DFT results

formula  space group  method  remark  result
CsNaCdS2  No. 156  RS-DDH  -  calculated direct gap Eg,dir 2.590 eV
ordered Cd0.2Hg0.4Zn0.4Te  No. 160  DFT-r2SCAN  -  lattice constant a 4.509 Å; unit-cell parameter c 55.52 Å; density 6.534 g/cc; mean nearest-neighbor separation 2.728 Å
ordered Mg0.5Cd0.5S0.25Te0.75  No. 25  DFT-PBEsol  doubtful  static dielectric constant ε0 9.6
Al3As3Si3SeS2  No. 157  HSE06+D3  -  highest Γ-point phonon frequency of the simulation cell 512.8 cm^-1; E_mix (ref. AlAsSiS and AlAsSiSe, both P3m1) -1.862 meV/atom